First-principles data

crystal	symmetry	system	method	highest power factor over relaxation time (with a coefficient of at least 100 microvolt per K, 300 K) [×10¹⁰ W/(m K² s)]	highest power factor over relaxation time (with a coefficient of at least 100 microvolt per K, 600 K) [×10¹⁰ W/(m K² s)]
CaMg$_{2}$P$_{2}$	P-3m1	p-type transport	HSE06 with spin–orbit coupling	4.3	27